Simulation summary

Crystal & System & Method & Remark & Result \\
\hline
clean Ru(0001) & surface Ru atom (bonded to 9 Ru, and to N of the adsorbate; level with the adsorbate-free surface's top heavy atom) beside intact adsorbed pyridine, adsorption density 0.99 nm⁻² & r2SCAN ΔSCF on r2SCAN+rVV10 geometries & its lab check passed, but had no case like this & ruthenium 3d5/2 electron binding energy below the Fermi level after calibration against a single experimental peak 279.84 eV; Ru 3d5/2 BE shift from the substrate signal -0.15 eV; ΔBE_initial(Ru 3d5/2) vs. substrate peak -0.10 eV; final-state relaxation term in BE(Ru 3d5/2) − BE(substrate Ru 3d5/2) -0.05 eV \\
bare RuAl(110) surface & surface Ru atom (bonded to H, 6 Al and 4 Ru, and to C and B of the adsorbate; 0.1 Å above the adsorbate-free surface's top heavy atom; one of 2 alike) beside intact adsorbed BMe3, adsorption density 1.00 nm⁻² & RPBE ΔSCF on r2SCAN+rVV10 geometries & its lab check passed, but had no case like this; its calibration, in a metal, may not carry over & ruthenium 3d5/2 electron binding energy below the Fermi level after calibration against a single experimental peak 278.89 eV \\